Simulation summary

1. ordered W<sub>0.5</sub>Mo<sub>0.5</sub>S<sub>1.5</sub>Te<sub>0.5</sub> (Pm), sheet, layer number N = 1: r2SCAN+D3(BJ) cleavage energy 0.45 J/m²
2. PtPdSi2 (Pmn21), (010) surface, 5.5 Å film: PBEsol work function φ 5.08 eV
3. ZnMg<sub>2</sub>O<sub>3</sub>, (10-10) film, t<sub>film</sub> ≈ 10 Å, surface ∥ parent {211}_cubic, outermost Mg → Cu: PBEsol ⟨d<sub>NN</sub>⟩ 1.996 angstrom, thickness between the outermost atoms 9.282 angstrom, substituent–host NN distance in the slab 1.881 angstrom
4. ordered Sn<sub>0.5</sub>Si<sub>0.5</sub>C (P6<sub>3</sub>mc): PBE B<sub>0</sub> 159 GPa
5. Ga<sub>2</sub>MgGeN<sub>4</sub> (I-4), neutral Ge monovacancy (VGe), 40-atom simulation cell: r2SCAN+D3(BJ)-ATM total spin moment m<sub>s</sub> of the cell 4 μB, largest atomic spin magnetic moment 0.622 μB
6. AlZr<sub>2</sub>N MAX phase, substitutional C on the N site (CN), on 1 of 8 sublattice sites: PBE cell length a 3.260 angstrom, lattice parameter c 14.42 angstrom, average distance from the dopant site to its 6 nearest neighbors 2.279 angstrom, relative variation of the volume per atom 0.587 %
7. Cu<sub>2</sub>NbTi (P4mm): r2SCAN atomic volume 14.6 Å³ per atom
8. WMo3S6Te2 (Pm): SevenNet-l3i5+D3(BJ) (machine-learned potential) enthalpy of formation -0.77 eV per atom